r2SCAN run on Hf3MnRu2 (P4/mmm) finished: average Bader charge of Hf = 1.37 e, average Bader charge of Mn = -0.89 e, average Bader charge of Ru = -1.61 e
HSE06 run on chromium(III) arsenate (CrAsO4) (Cmcm) finished: maximum absolute local magnetic moment on Cr (atomic-sphere integration) = 2.43 μ_B
r2SCAN run on TiNi2Ga5 (I4/mmm) finished: stiffness coefficient c11 = 228 GPa, stiffness coefficient c12 = 68.7 GPa, stiffness coefficient c13 = 92.5 GPa, stiffness coefficient c33 = 223 GPa, stiffness coefficient c44 = 74.0 GPa, stiffness coefficient c66 = 68.3 GPa
r2SCAN+rVV10 run on Rb2GeSb2 (Ibam) finished: enthalpy of formation = -0.41 eV atom⁻¹
r2SCAN run on PbBaSi2O6 (Cmcm) finished: Ba 5p electron count per atom (filled states) = 5.9, DOS-weighted average of E − E_VBM over occupied Ba 5p states = -10.31 eV, Pb 6s electron count per atom (filled states) = 1.7, DOS-weighted average of E − E_VBM over occupied Pb 6s states = -5.05 eV, Pb 6p electron count per atom (filled states) = 1.0, DOS-weighted average of E − E_VBM over occupied Pb 6p states = -2.48 eV
r2SCAN + spin-orbit coupling run on Na3Li(NO3)4 (R32) finished: spin-splitting energy ΔE (VB) = 1 meV, energy separation of the spin-split conduction bands = 0.00 meV
r2SCAN run on RhMnBi2O8 (Cmmm) finished: bulk elastic modulus = 179 GPa
r2SCAN run on Pd8Mn2Si (Immm) finished: mean Bader basin volume V_Bader of Mn = 11.0 Å3, mean Bader basin volume V_Bader of Pd = 16.8 Å3, mean Bader basin volume V_Bader of Si = 9.2 Å3
r2SCAN run on PbYH (P-6m2) finished: electric field gradient (EFG) Vzz at yttrium nuclei = 7.03 ×10²¹ V/m², asymmetry parameter η of the Y EFG tensor = 0.00, electric field gradient (EFG) Vzz at lead nuclei = -78.1 ×10²¹ V/m², asymmetry parameter η of the Pb EFG tensor = 0.00, electric field gradient (EFG) Vzz at hydrogen nuclei = -0.66 ×10²¹ V/m², asymmetry parameter η of the H EFG tensor = 0.00
r2SCAN run on Ag5Pd6As (Immm) finished: interband imaginary permittivity ε″ at 3 eV = 9.2, interband imaginary permittivity ε″ at 5 eV = 5.4
r2SCAN run on Y5Ga2Sb (I4/mcm) finished: real part of the dielectric function at 633 nm = -1.3, imaginary part of the dielectric constant at a wavelength of 633 nm = 15
r2SCAN run on In5NbSc6 (Cmmm) finished: enthalpy of formation = -0.46 eV atom⁻¹
r2SCAN+rVV10 run on GaHTe (Cm) finished: average Bader charge of Ga = 0.50 e, average Bader charge of H = -0.01 e, average Bader charge of Te = -0.49 e
HSE06 run on Fe4Mn5O12 (P-1) finished: calculated band gap Eg = 1.87 eV
HSE06 run on FeMnAc2O6 (Cmmm) finished: calculated band gap Eg = 2.45 eV
r2SCAN run on Au2Nb4CN (P-3m1) finished: average Bader charge of Nb = 1.47 e, average Bader charge of Au = -1.07 e, average Bader charge of C = -1.92 e, average Bader charge of N = -1.80 e
r2SCAN run on Al2AgCu5 (Pbam) finished: interband imaginary permittivity ε″ at 0.5 eV = 35, interband imaginary permittivity ε″ at 0.75 eV = 8.0, interband imaginary permittivity ε″ at 1 eV = 3.3, interband imaginary permittivity ε″ at 1.25 eV = 1.9, interband imaginary permittivity ε″ at 1.5 eV = 1.3, interband imaginary permittivity ε″ at 2 eV = 2.5
r2SCAN run on Ga3V4 (I4/mmm) finished: modulus of elasticity in shear = 69.9 GPa, Young's modulus E = 174 GPa, ν = 0.24, density ρ = 6.77 g/cm³, bulk modulus (K) = 112 GPa, AU = 0.84
r2SCAN+rVV10 run on BiLa3Te3 (R-3) finished: mh (∥ ab) = 0.65 mₑ, hole effective mass along [001] = 3.1 mₑ
r2SCAN+U shifted to the HSE06 gap run on NiPdUO6 (P42nm) finished: calculated optical absorption onset relative to Eg = 0.09 eV, E_onset (direct absorption, α = 10/μm) = 2.69 eV, α at 589 nm (direct transitions only) = 0.00 per μm, theoretical maximum power conversion efficiency of a 0.5 μm thick solar cell from direct absorption = 12.8 %
r2SCAN+U run on MnFe3Sn2(PO4)6 (R3) finished: electron DOS effective mass = 18 mₑ, NC (300 K) = 1.9e+21 cm^-3, ΔE to next CB (same spin) = 0.07 eV, energy distance to the bottom of the conduction band of opposite spin = 0.06 eV, density of states effective mass of holes = 17 mₑ, valence band effective density of states Nv at 300 K = 1.7e+21 cm^-3
r2SCAN run on NiHf2Si (P2_1/m) finished: real part of the dielectric function at 633 nm = -3.2, imaginary part of the dielectric constant at a wavelength of 633 nm = 14
r2SCAN shifted to the HSE06 gap + spin-orbit coupling run on Bi2Pb3Se2S4 (R-3m) finished: RI at 589 nm (polarization ⊥ c) = 4.76, refractive index nc at 589 nm = 4.53
r2SCAN run on ZrNbRu2 (P4/mmm) finished: net magnetization = 0.09 μ_B/atom